Task: estimate the HSE06, on the structure from r²SCAN result for Mg2Ge3O8 (space group #186).
Answer: electronic contribution to the relative permittivity at the HSE06 level 3.26